Simulation summary

crystal & space group & system & functional & remark & result \\
\hline
ZrAgCu4 & F-43m & - & OFR2 & - & average DOS within approximately ±0.2 eV of the Fermi level 0.548 states/eV per atom \\
MgZrIrAl & F-43m & - & PBEsol & - & static dielectric constant 37.2 \\
cubic TiPtSi & F-43m, No. 216 & external pressure of 6 GPa & r2SCAN & - & wavenumber of the lowest-lying optical phonon at the Brillouin zone centre (negative if imaginary) 272.4 cm^-1; average lattice thermal conductivity at room temperature 36.78 W/m·K; mean phonon thermal conductivity κph at room temperature, excluding phonon-isotope scattering 38.63 W/m·K \\
ZrInGa2 & I-4m2 & - & HSE06 & - & cell volume per atom 18.9 Å3/atom \\
tetragonal Zr6AlSn & P4/mmm, No. 123 & - & r2SCAN & - & average DOS within approximately ±0.2 eV of the Fermi level 0.815 states/eV per atom \\
GaAlTe3 & Cc & - & PET-MAD-S 1.6+D3(BJ) (machine-learned potential) & - & cell volume per atom 31.4 Å3/atom \\
monoclinic Nb2VWAl2 & C2/m, No. 12 & - & HSE12s+SOC & - & cell volume per atom 15.9 Å3/atom \\
trigonal In2GaAl3Se3S3 & P31m, No. 157 & - & HSE06+D3 & - & cell volume per atom 25.2 Å3/atom \\
rhombohedral B4PAsSb2 & R3m, No. 160 & under uniaxial strain of -0.5% in the [11-20] direction & PBEsol & - & cell volume per atom 15.1 Å3/atom \\
monoclinic BaPbHfZrO6 & Cm, No. 8 & - & MACE-MPA-0+D3(BJ) (machine-learned potential) & - & cell volume per atom 14.6 Å3/atom \\
hexagonal Zn2InN & P63/mmc, No. 194 & same cell size and shape as Mg2InN & PBEsol & - & average DOS within approximately ±0.2 eV of the Fermi level 0.348 states/eV per atom \\
triclinic Al6N2P2SbAs & P1, No. 1 & - & MS-B86bl & doubtful: it includes the strain energy of another functional's geometry & mixing enthalpy with respect to Cm Al3NPSb and Cm Al3NPAs 11.08 meV per atom \\